Computed values

Formula; Space group; System; Functional; Remark; Result
zinc blende ZnS; F-43m, cubic; V_S–V_S complex, charge +2, atom: Zn with 2 S at 2.41 to 2.50 Å and 2 Zn at 2.69 to 2.75 Å, part of the defect; r²SCAN; -; "ground-state partial charge on zinc from Bader analysis 0.39 e; defect-induced change in the Bader charge on zinc -0.55 e"
MoP; P-6m2, hexagonal; vacancy-mediated migration of potassium, replacing molybdenum, with a molybdenum-site vacancy as its partner; RPBE on r²SCAN geometries; "not checked against measurements; a structure wasn't relaxed in its final electronic state"; impurity–vacancy binding energy (positive if attractive) 0.44 eV